DFT results

When a V_N–2F complex near the HfO2/GaN(0001) interface (in the GaN, 1.5 Å away from interface 1 with HfO2, gallium face (0001)) is calculated with HISS (remark: one site in one model; a metastable level in HSE06; the same calculation in HSE06 missed its lab check), the E(0/-1) − E_V, with E_V of GaN is 3.31 eV.
When the indium-hydrogen pair (In_Hf–H_i) in monoclinic HfO2 (charge -1, spin 1/2, about C1 symmetry, nucleus: O with 4 Hf at 2.12 to 2.28 Å, 2.14 Å from the atom with the most spin) is calculated with PBEsol on HSE06 geometries (remark: this charge is never the stable one; the sign means little, as η is near 1), the ¹⁷O quadrupolar coupling constant C_Q is -0.29 MHz.